PBE run on (001) monoclinic RuNiGeSi surface [P2_1, No. 4], 13.9 Å slab finished: work function = 4.29 eV
r2SCAN run on (0001) trigonal MoSnSi surface [P3_212, No. 153], 7.0 Å slab finished: work function = 4.29 eV
PBEsol run on (11-20) trigonal Ta2CN surface [P3m1, No. 156], 4.8 Å slab finished: work function = 3.97 eV
PW91 run on (11-20) trigonal Si2CGe surface [P3m1, No. 156], 5.2 Å slab finished: work function = 4.99 eV
PBE run on (111) cubic Mn3Ge surface [Pm-3m, No. 221], 10.4 Å slab finished: work function = 4.56 eV
PBE run on TaC, (110) film, about 9 Å thick, with V for the outermost Ta finished: work function = 4.41 eV
PBEsol run on (110) cubic CrFeCoZn surface [F-43m, No. 216], 6.1 Å slab finished: work function = 4.62 eV
rev-vdW-DF2 run on tetragonal CuSnO2 [P4mm, No. 99], isolated sheet, 2L (remark: doubtful) finished: work function = 5.42 eV
PBEsol run on (010) orthorhombic AuGa surface [Pnma, No. 62], 5.6 Å slab finished: work function = 4.40 eV
PBEsol run on (010) orthorhombic TiGeSi surface [Fdd2, No. 43], 8.6 Å slab finished: work function = 3.95 eV
PW91 run on (100) C54 TiGe2 surface, 7.6 Å slab finished: work function = 4.19 eV
PBE run on (0001) hcp Ru surface, 8.5 Å slab finished: work function = 5.01 eV; vs measured: work function = 5.52 eV (single crystal, (0001) face, photoemission)
PBEsol run on Ni2Cu3 [C2/m], (001) surface, 15.9 Å film finished: work function = 4.82 eV
PBE run on K [Im-3m], (111) surface, 10.5 Å film finished: work function = 2.25 eV; vs measured: K (bcc, Im-3m): work function = 2.15 eV (thermionic)
r2SCAN run on (010) orthorhombic NiSi surface [Pmmn, No. 59], 6.5 Å slab finished: work function = 4.91 eV; vs measured: NiSi (Pnma): work function = 4.7 eV
PBE run on (010) orthorhombic CoPt2Al2 surface [Imm2, No. 44], 5.6 Å slab finished: work function = 4.70 eV
PBE run on VO2, (100) film, about 9 Å thick finished: work function = 5.74 eV
r2SCAN run on TaNbAs4 [Cm], (010) surface, 8.4 Å film (remark: doubtful) finished: work function = 4.65 eV
PBE run on (110) cubic TaWMo2 surface [Fm-3m, No. 225], 4.5 Å slab finished: work function = 4.64 eV
PBEsol run on (010) orthorhombic Fe3Ni surface [Cmmm, No. 65], 3.9 Å slab finished: work function = 4.89 eV
LDA run on (100) tetragonal SnSb surface [P4/mmm, No. 123], 12.4 Å slab finished: work function = 4.47 eV
LDA run on (100) monoclinic Co3Pd4 surface [C2/m, No. 12], 5.2 Å slab finished: work function = 5.09 eV
r2SCAN run on (001) monoclinic PdNi5 surface [P2/m, No. 10], 6.1 Å slab finished: work function = 4.82 eV
PBEsol run on ZrSeTe, isolated sheet finished: work function = 4.94 eV